DFT results

Compound; Symmetry; Theory; Heat of formation [eV per atom]
tetragonal HfTiSn2; P4/mmm; GGA-PBEsol; -0.29